Q: What does r2SCAN+rVV10 give for a surface Ru atom (bonded to 6 Al and 4 Ru, and to 2 C and Co of the adsorbate; 0.2 Å above the adsorbate-free surface's top heavy atom; one of 2 alike) beside intact adsorbed CoCp2 on RuAl(110) (clean surface) (adsorbate coverage of 1.00 per nm²) (remark: partly dissociated, with a bond stretched by over 18%; may be in another magnetic state; at best metastable, as a reacted form is lower)?
A: The bond length Ru-Co (to the adsorbate) is 2.66 Å.